{"formula": "orthorhombic Mg2CdTeS2", "sg": "Cmc21", "xc": "r²SCAN+rVV10", "cell volume per atom [Å^3/atom]": 26}
{"formula": "orthorhombic Li6Sr5", "sg": "Cmmm", "case": "wavelength: 555, thickness: 10", "xc": "DFT-PBEsol", "minimum plasma energy over polarizations [eV]": 2.95, "second-highest principal plasma energy divided by the highest": 0.82, "reflectivity at 555 nm [%]": 80, "plasmonic quality factor −ε_1/ε_2 at 555 nm": 2.96, "perceptual lightness L*": 91, "color coordinate a*": -1}